First-principles data

cubic OsIr7Al8 in #221 by r2SCAN → magnetic moment 0.00 μB/atom
tetragonal VBe in #123 by r2SCAN → magnetic moment 0.00 μB/atom